{"compound": "ZrSn3O8", "space_group": "Pmmm", "method": "DD-r2SCANH with spin-orbit coupling", "excess of the smallest direct bandgap over the fundamental bandgap at the DD-r2SCANH level [eV]": 0.00}
{"compound": "GaSiAsSe", "space_group": "R3m", "method": "DD-r2SCANH with spin-orbit coupling", "excess of the smallest direct bandgap over the fundamental bandgap at the DD-r2SCANH level [eV]": 0.64}
{"compound": "Ti6Ga2O13", "space_group": "C2/m", "method": "DD-r2SCANH with spin-orbit coupling", "excess of the smallest direct bandgap over the fundamental bandgap at the DD-r2SCANH level [eV]": 0.12}
{"compound": "V2NaCsO6", "space_group": "C2/c", "method": "DD-r2SCANH with spin-orbit coupling", "excess of the smallest direct bandgap over the fundamental bandgap at the DD-r2SCANH level [eV]": 0.00}
{"compound": "Al2TeSe4", "space_group": "I4/m", "method": "DD-r2SCANH with spin-orbit coupling", "excess of the smallest direct bandgap over the fundamental bandgap at the DD-r2SCANH level [eV]": 0.36}
{"compound": "Ca4Ti3O10", "space_group": "Pbca", "method": "DD-r2SCANH", "excess of the smallest direct bandgap over the fundamental bandgap at the DD-r2SCANH level [eV]": 0.02}
{"compound": "Be4B6O13", "space_group": "I-43m", "method": "DD-r2SCANH", "excess of the smallest direct bandgap over the fundamental bandgap at the DD-r2SCANH level [eV]": 0.00}
{"compound": "GaAlSe3", "space_group": "Cc", "method": "DD-r2SCANH with spin-orbit coupling", "excess of the smallest direct bandgap over the fundamental bandgap at the DD-r2SCANH level [eV]": 0.00}
{"compound": "InSbO3", "space_group": "Pnma", "method": "DD-r2SCANH with spin-orbit coupling", "excess of the smallest direct bandgap over the fundamental bandgap at the DD-r2SCANH level [eV]": 0.17}
{"compound": "In3TbF6", "space_group": "R3", "method": "DD-r2SCANH", "remark": "4f levels left out", "excess of the smallest direct bandgap over the fundamental bandgap at the DD-r2SCANH level [eV]": 0.60}
{"compound": "WO3", "space_group": "R3c", "method": "DD-r2SCANH with spin-orbit coupling", "excess of the smallest direct bandgap over the fundamental bandgap at the DD-r2SCANH level [eV]": 0.04}
{"compound": "TbTlF4", "space_group": "P3m1", "method": "DD-r2SCANH", "remark": "4f levels left out", "excess of the smallest direct bandgap over the fundamental bandgap at the DD-r2SCANH level [eV]": 0.21}